r2SCAN+rVV10 run on otherwise H-covered Si(001)-2×1 with unrebonded SB steps, reaction AsH2* + H* → AsH* + H2(g) (elimination from an adsorbed fragment; the group's H leaves with the other site's H, and its As atom bonds to that site) at two neighbouring atoms of a step's edge (Si-AsH2 and Si-H), 4.73 nm² cell finished: length of the newly formed As-Si bond in the product = 2.49 Å